DFT results

Within r2SCAN ΔSCF on r2SCAN+rVV10 geometries, a surface Hf atom (bonded to 4 O, and to O of the adsorbate; 0.9 Å below the adsorbate-free surface's top heavy atom) beside intact adsorbed iPrOH on clean m-HfO2(001) (coverage = 0.95/nm2) (remark: its lab check passed, but had no case like this; the surface is metastable, as it has a lower form; at best metastable, as a reacted form is lower; a bond of the surface opens; less sure for a transition metal in a compound) is found to have a core-level Hf 4f7/2 binding-energy shift (relative to the substrate's own line) of 0.26 eV, an initial-state part of the Hf 4f7/2 shift (relative to the substrate's own line) of 0.01 eV and a final-state (screening) part of the Hf 4f7/2 shift (relative to the substrate's own line) of 0.25 eV.